Simulation summary

compound & symmetry & system & functional & remark & D(E) averaged from about 0.4 eV below to about 0.4 eV above E_F [states/eV per atom] \\
\hline
TiRu2FeC & No. 12 & - & DFT-PBEsol & - & 0.469 \\
HfIr2In & No. 139 & neutral indium antisite on the hafnium site (In_Hf), simulation box of 32 atoms & DFT-r2SCAN & - & 0.231 \\
ScWCr4 & No. 216 & - & DFT-r2SCAN & - & 0.638 \\
Ni5Al3 & No. 65 & palladium on the nickel site (Pd_Ni) (next to 6 Al and 6 Ni), on 1 of 20 sublattice sites & SG4 & - & 0.452 \\
CuMo7N8 & Aem2 & middle pair & DFT-r2SCAN & doubtful: the cells may differ in a second way, such as a distortion that only some of them made, so their differences needn't come from the stated change & 0.358 \\
Cr3Ge & No. 223 & lead on the germanium site (Pb_Ge), on 1 of 8 sublattice sites & DFT-PBEsol & - & 0.785 \\
AgAl2Cu2 & No. 83 & - & SCAN+rVV10 & - & 0.196 \\
Sc2PTe2 & - & chlorine on the tellurium site (Cl_Te) in a sheet, Cl doping level: 4.17% & DFT-HSE06 & - & 0.186 \\